Relaxed structures from a DFT study of gaseous Ti(OMe)4(AsH3); name: (arsine)tetramethoxotitanium

They can include metastable forms and fragments. An ion may have rearranged or come apart. Learned potentials proposed many of the starting structures.

The neutral form of Ti(OMe)4(AsH3) (1 As, 4 C, 15 H, 4 O and 1 Ti atoms, singlet), relaxed in ωB97X-D3(BJ):
25
pbc="F F F"
Ti 0.113 0.495 -0.375
C -0.938 2.956 -1.691
O -0.236 1.741 -1.618
H -1.435 3.187 -0.732
H -0.246 3.78 -1.938
H -1.707 2.901 -2.481
C 2.856 -0.727 -0.181
O 1.885 0.286 -0.211
H 2.466 -1.665 -0.615
H 3.166 -0.929 0.858
H 3.743 -0.414 -0.759
C -1.463 -1.462 -2.015
O -0.657 -1.039 -0.944
H -1.039 -2.375 -2.468
H -1.532 -0.683 -2.794
H -2.482 -1.694 -1.658
C -0.25 1.305 2.495
O -0.615 1.094 1.156
H -0.757 0.574 3.149
H -0.55 2.318 2.812
H 0.84 1.199 2.634
As 0.065 -2.224 1.741
H 0.071 -3.437 0.834
H 0.147 -3.058 3.014
H -1.445 -2.128 1.786

The cation of Ti(OMe)4(AsH3) (1 As, 4 C, 15 H, 4 O and 1 Ti atoms, charge +1, doublet), relaxed in ωB97X-D3(BJ):
25
pbc="F F F"
Ti -0.258 -0.043 -0.461
C -0.033 -3.064 0.147
O -0.322 -1.676 0.148
H -0.946 -3.625 -0.1
H 0.312 -3.357 1.15
H 0.753 -3.287 -0.591
C -3.225 0.624 -1.014
O -1.819 0.643 -0.83
H -3.452 0.719 -2.086
H -3.668 1.473 -0.472
H -3.644 -0.317 -0.627
C 0.598 2.466 1.161
O 0.457 1.024 1.103
H -0.036 2.884 0.368
H 0.249 2.822 2.139
H 1.648 2.741 0.993
C 1.238 0.461 -3.117
O 0.858 0.145 -1.788
H 0.432 1.017 -3.619
H 1.444 -0.47 -3.667
H 2.15 1.075 -3.092
As 1.852 -0.681 3.572
H 1.231 -1.274 4.814
H 3.285 -0.876 4.005
H 0.895 0.575 1.864

The anion of Ti(OMe)4(AsH3) (1 As, 4 C, 15 H, 4 O and 1 Ti atoms, charge -1, doublet), relaxed in ωB97X-D3(BJ):
25
pbc="F F F"
Ti -0.394 1.041 0.001
C -0.034 2.062 -2.723
O -0.696 2.175 -1.505
H 0.401 1.051 -2.885
H -0.72 2.257 -3.575
H 0.802 2.79 -2.809
C 2.544 0.851 0.409
O 1.328 1.431 0.753
H 2.431 0.009 -0.308
H 3.071 0.445 1.3
H 3.232 1.589 -0.059
C -1.198 -1.385 -1.465
O -0.215 -0.758 -0.707
H -0.899 -2.425 -1.721
H -1.394 -0.858 -2.424
H -2.17 -1.451 -0.928
C -1.753 0.246 2.52
O -1.755 0.954 1.323
H -2.503 0.659 3.228
H -0.769 0.281 3.035
H -2.001 -0.826 2.373
As 0.972 -2.609 0.999
H -0.521 -2.823 1.139
H 1.253 -3.414 2.289
H 0.988 -1.293 1.738

The neutral form of Ti(OMe)3(AsH3) (1 As, 3 C, 12 H, 3 O and 1 Ti atoms, doublet), relaxed in ωB97X-D3(BJ):
20
pbc="F F F"
Ti 0.303 0.27 0.095
C 1.287 -1.701 2.296
O 1.003 -0.545 1.566
H 0.75 -2.577 1.887
H 2.37 -1.923 2.276
H 0.987 -1.578 3.352
C -0.466 3.363 0.258
O -0.034 2.052 0.075
H -0.194 3.733 1.264
H -0.002 4.033 -0.488
H -1.563 3.439 0.149
C -1.956 -1.661 -0.137
O -0.861 -0.985 -0.693
H -2.905 -1.329 -0.599
H -1.867 -2.752 -0.301
H -2.039 -1.495 0.956
As 1.196 0.023 -2.445
H 2.33 0.717 -3.163
H 1.532 -1.378 -2.881
H 0.126 0.293 -3.468

The cation of Ti(OMe)3(AsH3) (1 As, 3 C, 12 H, 3 O and 1 Ti atoms, charge +1, singlet), relaxed in ωB97X-D3(BJ):
20
pbc="F F F"
Ti 0.002 -0.003 -0.022
C 1.85 -1.177 2.234
O 1.098 -0.711 1.126
H 1.279 -1.954 2.763
H 2.796 -1.605 1.868
H 2.064 -0.34 2.914
C -0.586 3.055 0.413
O -0.234 1.713 0.12
H -0.202 3.326 1.408
H -0.136 3.714 -0.344
H -1.68 3.163 0.391
C -2.619 -1.692 -0.429
O -1.42 -0.937 -0.384
H -3.476 -1.031 -0.234
H -2.72 -2.14 -1.428
H -2.58 -2.489 0.328
As 1.375 -0.186 -2.252
H 2.694 0.521 -2.29
H 1.77 -1.563 -2.687
H 0.726 0.337 -3.495

The anion of Ti(OMe)3(AsH3) (1 As, 3 C, 12 H, 3 O and 1 Ti atoms, charge -1, singlet), relaxed in ωB97X-D3(BJ):
20
pbc="F F F"
Ti 0.05 0.53 0.352
C -1.989 -1.568 1.396
O -1.033 -0.986 0.582
H -2.937 -1.744 0.844
H -2.233 -0.939 2.276
H -1.648 -2.553 1.779
C 0.117 3.037 2.332
O -0.042 1.879 1.606
H 1.027 3.599 2.03
H 0.211 2.83 3.42
H -0.747 3.725 2.203
C 1.9 0.469 -2.276
O 1.136 0.562 -1.138
H 2.985 0.56 -2.053
H 1.647 1.265 -3.009
H 1.756 -0.505 -2.792
As -0.472 -2.835 -1.547
H 0.167 -3.418 -2.822
H 0.862 -2.404 -0.981
H -0.757 -1.504 -2.201
